According to r2SCAN+rVV10, a C atom (bonded to 3 H and C; one of 2 alike) of intact adsorbed AlMe2(OiPr) on β-Si3N4(0001) with 6.0 OH and 6.0 NH per nm² (coverage 0.67 per nm²) (remark: the surface is metastable, as it has a lower form) has a length of the C–H bond of 1.09 Å, a r(C-C) of 1.52 Å and a height above the topmost non-hydrogen atom of the adsorbate-free surface of 2.2 Å. According to r2SCAN+rVV10, a C atom (in C8H24N4O3Ta; bonded to 2 H, N and O) of the adsorbed product of the step O-Ta(NMe2)4* + O3 → O-Ta(NMe2)3(NMeCH2-OOOH)* (earlier: Ta(NMe2)5 binds at O-H and loses NMe2 as HNMe2) on α-cristobalite SiO2(101) with 4.9 single silanols per nm² (coverage 0.61 per nm²) (remark: the product may have lower forms) has a length of the C–H bond of 1.09 Å, a length of the C–N bond of 1.43 Å, a length of the C–O bond of 1.47 Å and a height above the topmost non-hydrogen atom of the adsorbate-free surface of 1.4 Å.